Calculated properties

## hexagonal MnFeSn (P6₃/mmc, no. 194)
GGA-PBE results
remark: doubtful: it includes the strain energy of another functional's geometry
formation enthalpy: 0.2 eV/atom

## rhombohedral MgMnZr₂O₆ (R3, no. 146)
r²SCAN results
total magnetic moment per atom: 0.0 Bohr magnetons per atom